Computed values

Compound, Symmetry, System, experiment, Theory, Electron work function [eV]
AlCo₃Lu₂, #166, (011̄5)-oriented surface, -, r²SCAN, 3.62
PSc₂Si, #63, (010)-oriented surface, -, r2SCAN+rVV10, 4.23
CLa₂, #166, (0001)-oriented surface, -, r2SCAN+rVV10, 3.51
InPd₂Sc₂, #136, (212)-oriented surface, -, r²SCAN, 3.81
Si₅V₆, #72, (001)-oriented surface, -, r²SCAN, 3.82
DyHf₄N₆, #12, (101̄)-oriented surface, -, r²SCAN, 2.25
Sb₈Te₃, #166, (011̄8)-oriented surface, -, r2SCAN+rVV10, 4.27
LaAu, Pnma, (102) surface, -, r²SCAN, 2.91
MoPt2-type Pt₂V, -, (013)-oriented surface, -, r²SCAN, 4.94
Hf4NbN5, R-3m, (10-14) surface, -, r²SCAN, 3.47
Sm-type Gd, -, (101̄4)-oriented surface, "Gd (hcp, P63/mmc): work function = 3.1 eV", r²SCAN, 3.28
Mg3Au6Cd, P21/m, (113) surface, -, r²SCAN, 4.32
GeLaNi₂Sb, #129, "(112)-oriented surface, without spin polarization", -, r²SCAN, 3.85
BN₃Zr₄, #166, (011̄8)-oriented surface, -, r²SCAN, 2.93
Al₂CaSi₂, #164, (202̄1)-oriented surface, -, r²SCAN, 3.34
Cu₃IrLa₂, #59, (121)-oriented surface, -, r²SCAN, 3.21
CeRhGa, Pnma, (001) surface, -, r²SCAN, 2.15
HfTi3N4, Cmmm, (201) surface, -, r²SCAN, 2.51
B₃HfNb, #63, (111)-oriented surface, -, r²SCAN, 3.98
Cu3Ag4, I4/mmm, (001) surface, -, r²SCAN, 4.19
OsTa₂V₃, #194, (112̄2)-oriented surface, -, r²SCAN, 4.22
HfPdSi, #62, (112)-oriented surface, -, r²SCAN, 4.39
Ag₂KTe₂, #139, (103)-oriented surface, -, r2SCAN+rVV10, 4.92
tau-AlMn, #123, (110)-oriented surface, -, r²SCAN, 4.56
A15 V3Pd, Pm-3n, (211) surface, -, r²SCAN, 4.02
Ir₂Sn₃, #194, (213̄0)-oriented surface, -, r²SCAN, 4.55
Au2Ge, Cmmm, (110) surface, -, r²SCAN, 4.83
InPd₅Y₁₂, #71, (111)-oriented surface, -, r²SCAN, 3.28
In₅Ru₂Zr₄, #10, (101̄)-oriented surface, -, r²SCAN, 4.51
CuNTi₂, #63, (010)-oriented surface, -, r²SCAN, 4.74
RhSiTi, #62, (101)-oriented surface, -, r²SCAN, 4.07
Nb₅Si₃, #140, (102)-oriented surface, -, GGA-PBEsol, 4.20